{"compound": "α-FeSO4", "space_group": "Cmcm", "system": "neutral Fe vacancy, 36-atom cell, from the pure elements", "method": "r2SCAN+rVV10", "remark": "doubtful: it includes the strain energy of another functional's geometry", "formation energy [eV]": 1.28}
{"compound": "TiMoSi", "space_group": "Pnma, No. 62", "system": "Pt-for-Mo substitution, substituted fraction x = 1/8", "method": "MACE-MPA-0 (machine-learned potential)", "substitution energy [eV]": -0.38}
{"compound": "Ba2Cu4SnSb3", "space_group": "P-4m2", "system": "neutral Ba vacancy, 30-atom cell, from the pure elements", "method": "PET-OMAD-S (machine-learned potential)", "formation energy [eV]": 3.59}
{"compound": "MgI2", "space_group": "P3m1", "method": "TPSSh", "calculated widest gap near the Fermi level [eV]": 4.341, "calculated gap between filled and empty levels [eV]": 4.341}
{"compound": "Sc3InZn2N2", "space_group": "Amm2, No. 38", "method": "r2SCAN", "density [g/cm³]": 5.386, "mean distance to the nearest neighbour [Å]": 2.348, "lattice constant a [Å]": 4.395, "lattice constant b [Å]": 3.312, "lattice constant c [Å]": 17.30, "mean distance from Sc to its 2 nearest neighbours [Å]": 2.202}
{"compound": "AgCd2AlO4", "space_group": "I-42m, No. 121", "method": "HSE06", "formation energy [eV/atom]": -1.49}
{"compound": "MnCo2Pt5", "space_group": "Fmm2, No. 42", "method": "PBEsol", "density of states within about 0.4 eV of the Fermi level [states/eV per atom]": 1.082, "spin polarisation near the Fermi level [%]": -34.21, "largest spin moment on one atom [μB]": 3.590}
{"compound": "Mn11Si5", "space_group": "Pm-3m, No. 221", "method": "r2SCAN", "lattice constant a [Å]": 5.571}
{"compound": "Ba3Al2Sn3", "space_group": "P21/m", "system": "La substituting for Ba (9-fold site), 1 in 12", "method": "BLYP", "calculated gap between filled and empty levels [eV]": 0.000}
{"compound": "CaPtGa2", "space_group": "Cmcm, No. 63", "system": "(001) surface plane, film thickness 6.9 Å", "method": "HSE06", "calculated band gap [eV]": 0.00}
{"compound": "ZrNi5Al4", "space_group": "P4/mmm, No. 123", "system": "neutral Ni monovacancy (site 3 of 3), 40-site supercell, all Δμ = 0 relative to the elemental phases", "method": "LDA", "remark": "doubtful: it includes the strain energy of another functional's geometry", "formation energy [eV]": 1.50}
{"compound": "TaW2Mo", "space_group": "Imm2", "system": "(010) surface, 11.2 Å film", "method": "r2SCAN", "surface energy [J/m2]": 3.22}
{"compound": "LaPO4", "space_group": "P21/c", "system": "N substituting for O (site 2 of 4), 1 in 16", "method": "HISS", "remark": "doubtful", "calculated widest gap near the Fermi level [eV]": 3.826, "lab value": "undoped LaPO4 (P21/c): band gap 8.7 eV"}
{"compound": "In8Sn", "space_group": "I4/mmm", "method": "rMS-RPBEl", "remark": "doubtful: it includes the strain energy of another functional's geometry", "formation energy [eV/atom]": 0.00}
{"compound": "ScPtGa", "space_group": "P-62m", "method": "r2SCAN", "density of states within about 0.4 eV of the Fermi level [states/eV per atom]": 0.545}
{"compound": "Nb2W2SeTe7", "space_group": "P3m1, No. 156", "system": "Sb-for-Te substitution (site 6 of 7), substituted fraction x = 1/21", "method": "r2SCAN+rVV10", "substitution energy [eV]": 1.39}
{"compound": "NbRh", "space_group": "P4/mmm, No. 123", "system": "Ti-for-Nb substitution, substituted fraction x = 1/16", "method": "r2SCAN", "lattice constant a [Å]": 2.858, "lattice constant c [Å]": 3.816, "mean distance from the doped site to its 12 nearest neighbours [Å]": 2.796, "change in volume per atom [%]": -0.275}
{"compound": "Ga2BAs2Sb", "space_group": "Imm2, No. 44", "system": "(100) surface plane, film thickness 9.7 Å", "method": "BLYP", "ionization energy [eV]": 4.79}
{"compound": "Ti3MoC4", "space_group": "C2/m", "system": "(010) surface, 6.1 Å film", "method": "PBEsol", "surface energy [J/m2]": 3.60}
{"compound": "SnGe14C", "space_group": "P3m1, No. 156", "method": "HSE12s", "density of states within about 0.4 eV of the Fermi level [states/eV per atom]": 0.049}
{"compound": "VWMoGe6", "space_group": "Fmm2, No. 42", "system": "(100) surface plane, film thickness 7.0 Å", "method": "PBEsol", "work function [eV]": 4.37}
{"compound": "AgZn4", "space_group": "C2/m, No. 12", "method": "r2SCAN+D4", "density of states within about 0.2 eV of the Fermi level [states/eV per atom]": 0.256}
{"compound": "ZnWO4", "space_group": "P2/c, No. 13", "system": "P-for-Zn substitution, substituted fraction x = 1/8", "method": "HSE06", "lattice constant a [Å]": 4.679, "lattice constant b [Å]": 5.840, "lattice constant c [Å]": 4.939, "mean distance from the doped site to its 6 nearest neighbours [Å]": 2.212, "change in volume per atom [%]": 1.847}
{"compound": "AuAgSb", "space_group": "F-43m, No. 216", "method": "PBEsol", "volume [Å³/atom]": 22.1}